{"formula": "TaPd2", "sg": "No. 71", "case": "(0 1 0) surface, 3.8 Å thick film", "xc": "HSE06", "vacuum work function [eV]": 5.1}
{"formula": "La3PSe2", "sg": "No. 71", "case": "(0 0 1) surface, 12.8 Å thick film", "xc": "r2SCAN+SOC", "vacuum work function [eV]": 2.4}
{"formula": "YbZnPb", "sg": "P63mc", "case": "(10-10) surface, 8.1 Å film", "xc": "HSE06", "vacuum work function [eV]": 4.1}
{"formula": "Ti4TaAl5", "sg": "P4/mmm", "case": "(101) surface, 8.3 Å film", "xc": "r2SCAN", "vacuum work function [eV]": 3.7}